DFT results

DFT-PBEsol gives the point defect Sr(Si) in β-Si3N4 (-2 charge state, Sr relaxes to an interstitial-like position next to the vacated site) (remark: its small supercell probably lowers the symmetry) a Sr–N distance (5th nearest N among the neighbors of Sr and of its original site) of 4.05 Å and a Sr–N stretching force constant for the 5th nearest N among the neighbors of Sr and of its initial site of -0.3 eV/Å².